PBEsol gives RbCsMgBrCl₃ in I4mm (+3% isotropic strain within the (001) plane) a lowest optical phonon at the zone centre (negative if imaginary) of 44.26 cm⁻¹.
HSE12s predicts that ZnLa₃O (zinc lanthanum oxide) in Pm3̄m (constrained to the MgLa₃O lattice) has a lowest optical phonon at the zone centre (negative if imaginary) of 68.15 cm⁻¹.
r2SCAN gives intermetallic LaRhIn₂ in Cmcm a lowest optical phonon at the zone centre (negative if imaginary) of 74.12 cm⁻¹.
SG4 gives AgCuTl2S4 in I-42m (+3.6% biaxial strain in the (001) plane) a lowest optical phonon at the zone centre (negative if imaginary) of 41.77 cm⁻¹.
PBEsol gives BaCaTe₂ (barium calcium telluride) in R3m (constrained to the BaSrTe₂ lattice) a lowest optical phonon at the zone centre (negative if imaginary) of 65.98 cm⁻¹, a mean electronic relative permittivity of 6.321, a long-wavelength refractive index (mean over directions) of 2.514 and a birefringence (extraordinary less ordinary index) of 0.147.
PBEsol gives Al₆P₅As in P4̄m2 a lowest optical phonon at the zone centre (negative if imaginary) of 76.49 cm⁻¹, a mean electronic relative permittivity of 8.537, a mean lattice thermal conductivity at 300 K of 42.03 W/(m K), a lattice thermal conductivity across the c axis at 300 K of 48.23 W/(m K), a lattice thermal conductivity along the c axis at 300 K of 29.62 W/(m K) and a mean lattice thermal conductivity at 300 K with a single isotope of each element of 42.03 W/(m K).
PET-OMAD-S (machine-learned potential) predicts that Li₂SiSSe₂ in Cmc2₁ has a lowest optical phonon at the zone centre (negative if imaginary) of 30.72 cm⁻¹.
PET-MAD-S 1.6 (machine-learned potential) gives intermetallic ScAuAg in I4mm (uniaxial strain ∥ [110]: +2%) a lowest optical phonon at the zone centre (negative if imaginary) of 96.08 cm⁻¹.
PBEsol gives Al3Ga2Sb2As3 in Cm (+0.5% biaxial strain in the (001) plane) a lowest optical phonon at the zone centre (negative if imaginary) of 50.85 cm⁻¹.
r2SCAN gives Ba₂CN₂BrI in Cm (at p = 3 GPa) a lowest optical phonon at the zone centre (negative if imaginary) of 61.27 cm⁻¹, a mean electronic relative permittivity of 3.539 and a long-wavelength refractive index (mean over directions) of 1.881.
PBEsol predicts that Sc₂Te₃ (scandium telluride) in P2₁/m has a lowest optical phonon at the zone centre (negative if imaginary) of 54.14 cm⁻¹.
PBEsol gives MgPbSe2 in P-3m1 a lowest optical phonon at the zone centre (negative if imaginary) of 59.50 cm⁻¹.
PBEsol predicts that CdAlSbSe in R3m has a lowest optical phonon at the zone centre (negative if imaginary) of 40.99 cm⁻¹.
r2SCAN predicts that MgAg2Al2 in C2/m (at 1.5 GPa) has a lowest optical phonon at the zone centre (negative if imaginary) of 69.10 cm⁻¹.
PBEsol gives Hg2Zn2Se3Te in R3m a lowest optical phonon at the zone centre (negative if imaginary) of 20.18 cm⁻¹.
PBEsol gives Sr4O3F2 in C2/m a lowest optical phonon at the zone centre (negative if imaginary) of 81.01 cm⁻¹, a mean electronic relative permittivity of 3.013, a mean lattice thermal conductivity at 300 K of 4.015 W/(m K), a mean lattice thermal conductivity at 300 K with a single isotope of each element of 4.021 W/(m K) and a long-wavelength refractive index (mean over directions) of 1.736.